Calculated properties

Q: What does optB88-vdW give for Sn2GeC (space group P-4m2) (remark: doubtful: it includes the strain energy of another functional's geometry)?
A: The ΔE_mix vs. F-43m SnC and F-43m SnGe is 224.3 meV/atom.